Simulation summary

With r2SCAN, we obtain for monoclinic RhCuNb10 in #12 an average distance from Rh to its 8 nearest neighbors of 2.794 Å and an average distance from Cu to its 8 nearest neighbors of 2.807 Å.